First-principles data

## ordered Zr0.5Ti1.5C (Pm)
HSE results
density of states within about 0.2 eV of the Fermi level: 0.471 states/eV per atom

## CaIrP (P-6m2)
WC results
density of states within about 0.2 eV of the Fermi level: 0.658 states/eV per atom
mean Fermi velocity: 5.117 10⁵ m/s

## InGa3NAs3 (Pm)
rSCAN results
density of states within about 0.2 eV of the Fermi level: 0.031 states/eV per atom

## Hf2V2CN3 (Pmm2)
LAK results
density of states within about 0.2 eV of the Fermi level: 0.328 states/eV per atom
spin polarisation near the Fermi level: 44.79 %
largest spin moment on one atom: 1.887 μB

## ErCu4Zn (F-43m)
r²SCAN results
remark: doubtful: the run may have ended in a false, metastable or unconverged electronic or spin state
density of states within about 0.2 eV of the Fermi level: 1.596 states/eV per atom
spin polarisation near the Fermi level: -72.93 %
largest spin moment on one atom: 2.692 μB

## Sc3Ru2Au (Cmmm)
r2SCAN-L results
density of states within about 0.2 eV of the Fermi level: 0.306 states/eV per atom

## SrNi2As2 (I4/mmm)
GGA-PBEsol results
density of states within about 0.2 eV of the Fermi level: 0.549 states/eV per atom

## In4NPAs2 (P3m1), ε_biax = +3% in the (10-10) plane
MN15-L results
density of states within about 0.2 eV of the Fermi level: 0.098 states/eV per atom